First-principles data

Calculations on gaseous [In(OEt)3]2 with PBE0-D3(BJ) yield a smallest In-O interatomic distance, central atom to ligand of 1.985 angstrom, a maximum centre–ligand In–O bond distance of 2.128 angstrom, an IAO charge on the central In of 1.30 e, a Bader charge of the central In atom of 1.90 e and an intramolecular distance between the two central atoms of 3.301 angstrom.